Computed values

compound & space group & case & method & remark & result & lab value \\
\hline
MnAlGe & Pmmn & spins up-down-up-down & r2SCAN & - & density of states within about 0.4 eV of the Fermi level 0.463 states/eV per atom; largest spin moment on one atom 3.234 μB & MnAlGe (Cu2Sb type, P4/nmm): ordered moment = 1.7 μB (for Mn, M(I) site) \\
B3Al5As3Bi5 & R3m & - & HSE06 & - & density of states within about 0.4 eV of the Fermi level 0.061 states/eV per atom & - \\
monoclinic MnF$_3$ & #15 & spins parallel & WC & - & density of states within about 0.4 eV of the Fermi level 0.145 states/eV per atom; spin polarisation near the Fermi level 99.50 %; largest spin moment on one atom 3.489 μB & MnF3 (monoclinic, C2/c): ordered moment = 4 μB (for Mn, 4.2 K) \\
monoclinic TiSn$_3$SSe$_7$ & #6 & -2.4% biaxial strain in the (001) plane & r²SCAN+rVV10 & - & density of states within about 0.4 eV of the Fermi level 0.233 states/eV per atom; energy relative to the unstrained cell 11.75 meV/atom; mean in-plane stress, positive in tension -3.306 GPa & - \\
hexagonal NbMoC$_2$ & #174 & - & HSE06 & doubtful: the average over energy may be far from the value at the Fermi level itself, and can even change the other way & density of states within about 0.4 eV of the Fermi level 0.463 states/eV per atom & - \\
tetragonal Ti$_8$CoZn$_3$ & #123 & +3% shear strain between [110] and [001] & BEEF-vdW & - & density of states within about 0.4 eV of the Fermi level 0.904 states/eV per atom; spin polarisation near the Fermi level -0.23 %; largest spin moment on one atom 0.615 μB & - \\
tetragonal Ti$_2$Ir$_2$CoCuAl$_2$ & #115 & spins 120° spiral & LDA & - & density of states within about 0.4 eV of the Fermi level 0.643 states/eV per atom; largest spin moment on one atom 0.742 μB; energy relative to the parallel start 9.227 meV per Co atom & - \\
Ti5Ga6 & Cmmm & - & BEEF-vdW & - & density of states within about 0.4 eV of the Fermi level 0.692 states/eV per atom & - \\